First-principles data

* bare a-HfO2, MoO2Cl2 adsorbed, in-plane cell area 1.19 nm²: transition-state theory on optB88-vdW//r2SCAN+rVV10 (remark: not checked against measurements; one patch of a glass that a learned potential made) Arrhenius activation energy of molecular desorption (250 °C) 2.69 eV, log10 of the rate constant of molecular desorption in s⁻¹ (150 °C) -14.1, log10 of the rate constant of molecular desorption in s⁻¹ (250 °C) -7.9, log10 of the rate constant of molecular desorption in s⁻¹ (350 °C) -3.8, log10 of the rate constant of molecular desorption in s⁻¹ (450 °C) -0.8
* isolated Co adatom on H-covered Ru(0001) (1 ML H, fcc sites): rev-vdW-DF2 (remark: the same calculation in r2SCAN+rVV10 missed its lab check on metal adatoms) adsorption energy from the free atom (negative if bound) -3.248 eV
* low-density amorphous structure of InGaZnO4 at 5.53 grams per cubic centimetre, O atom (bonded to 1 In and 2 Ga; 2.73 Å from the defect) at an O vacancy holding two H (charge +2; as one H on metal and a hydroxyl; the missing O was bonded to 2 In and 2 Zn; nearest metals In at 1.9 Å, In at 2.1 Å, Zn at 2.4 Å, Zn at 3.1 Å and Ga at 3.6 Å): r2SCAN (remark: such values missed their lab check; a learned potential made the glass) quadrupole coupling C_Q of ¹⁷O 5.74 MHz, field-gradient asymmetry η 0.22
* amorphous SiO2 surface bearing 4.1 OH per square nanometre, etch step (*O)2SiF(OH) + HF(g) + HF(g) → (*O)2SiF2 + HF(g) + H2O(g) (HF replacing OH, with a second HF as the proton's relay), four-coordinate silicon site, initial bond distances 1.59 Å to fluorine and 1.59, 1.61 and 1.63 Å to oxygen, 1.45 nm² cell: RPBE//r2SCAN+rVV10 (remark: r2SCAN+rVV10 missed its lab check on barriers; one patch of a glass that a learned potential made; one site of one small amorphous model; the reference surface relaxed to a lower form; the surface is metastable, as it has a lower form) activation barrier (from the adsorbed state) 0.80 eV, transition-state energy (relative to the separated reactants) 0.43 eV, reverse barrier (from the adsorbed products) 0.74 eV, overall barrier (largest rise from any state to a later one, desorption included) 0.80 eV
* Lu substituting for Al at the 180° domain wall on (10-10) in wurtzite AlN, zigzag-type IDB*, defect charge state 0, defect coverage of one per 93 Å² of wall: r2SCAN+rVV10 shortest bond of Lu (at its best place at the wall) 2.10 Å, Bader charge of Lu (at its best place at the wall) 1.93 e, shortest bond of Lu (in its preferred domain) 2.10 Å, Bader charge of Lu (in its preferred domain) 1.92 e
* solid Zr(C6H10NO2)2(OtBu)2 (C6H10NO2 has SMILES CC([O-])=CC(=O)N(C)C), molecular solid in C2/c, primitive cell of 2 formula units, assumed to pack like the corresponding titanium compound: r2SCAN-D4//rev-vdW-DF2 (remark: the same calculation in rev-vdW-DF2 missed its lab check on differences between like compounds; melting and decomposition are ignored; this method overstates metal-organics' vapor pressures, on average over tenfold) log10 of the vapor pressure in Pa (25 °C) -2.3, log10 of the vapor pressure in Pa (75 °C) 1.2, log10 of the vapor pressure in Pa (125 °C) 3.7, log10 of the vapor pressure in Pa (175 °C) 5.7, sublimation temperature at a vapor pressure of 1 Torr 365 K
* MgO [Fm-3m, cubic], point defect C_O, charge +2, spin 1, about C2v symmetry, nucleus: O with 1 C at 1.39 Å and 4 Mg at 1.96 to 2.38 Å, 1.39 Å from the atom with the most spin: DD-PBE0 on HSE06 geometries (remark: this charge is never the stable one) isotropic ¹⁷O hyperfine coupling a -16.4 MHz, axial ¹⁷O hyperfine coupling b (A∥ = a + 2b) 11.2 MHz, quadrupole coupling eQVzz/h of ¹⁷O -8.18 MHz, net spin on the atom (in its Voronoi cell) 0.250 electrons
* bare, unpassivated (10-10) AlN, Al atom (in AlCl2; bonded to 2 Cl, and to 2 N and Al of the surface) of reacted AlCl3 (split into AlCl2 (on Al and N) and Cl (on Al)), adsorbate coverage of 1.08 per nm²: PBEsol ΔSCF on r2SCAN+rVV10 geometries (remark: its lab check passed, but had no case like this; other products may be lower) core-level Al 2p3/2 binding-energy shift (relative to the substrate's own line) 2.20 eV